PBE predicts that Nb$_{2}$CN (P$\bar{6}$m2, No. 187) (remark: doubtful: it includes the strain energy of another functional's geometry) has an E$_{form}$ of -0.86 eV per atom.

r²SCAN gives AgMo3 (P4/mmm) a V/N of 16.1 Å³/atom.